formula  system  method  remark  ¹¹⁵In quadrupolar coupling constant C_Q [MHz]
amorphous In-Zn oxide (In:Zn = 5:1)  In atom (bonded to 5 O; 2.44 Å from the defect) at interstitial H (charge +1; as a hydroxyl; nearest metals In at 2.4 Å, In at 2.6 Å, Zn at 2.8 Å, In at 2.8 Å and In at 2.8 Å)  HSE06 on r²SCAN geometries  such values missed their lab check, which had only other elements; a learned potential made the glass  210
amorphous In-Ga-O with In:Ga = 2:1  In atom (bonded to 5 O; 3.62 Å from the defect) at an O vacancy with one H 4.1 Å away (charge -1; as H on metal; the missing O was bonded to 1 In and 2 Ga; the metals nearest to the vacant site are In at 1.6 Å, In at 1.6 Å, In at 2.9 Å, In at 3.2 Å and Ga at 3.5 Å)  HSE06 on r²SCAN geometries  such values missed their lab check, which had only other elements; a learned potential made the glass; metals trap two of the electrons, and in HSE06 such forms are almost never as stable as charge +1  -199